First-principles data

TiAgYS<sub>4</sub> in Imma by PET-OMAD-S+D3(BJ) (machine-learned potential) -> G<sub>VRH</sub> 24.32 GPa, Hill-averaged Young's modulus 66.09 GPa, Hill-averaged Poisson ratio 0.359, longitudinal sound speed in the polycrystalline material 5.049 km s⁻¹, S-wave velocity of the polycrystalline material 2.371 km s⁻¹, Debye temperature from elastic constants 290.6 K
InTa<sub>3</sub> in P4/mmm, ε<sub>biax</sub> = -2.4% in the (100) plane by DFT (PBEsol) -> volume 18.0 Å³ per atom
In3Ga2AlSb6 in P-4m2 by DFT (PBEsol) -> volume 31.7 Å³ per atom
Ga<sub>2</sub>MgSe<sub>3</sub>Te in P1, +0.75% uniaxial strain parallel to [010] by r2SCAN meta-GGA -> elastic strain energy 0.162 meV per atom, σ<sub>uniaxial</sub> (tensile > 0) 0.253 GPa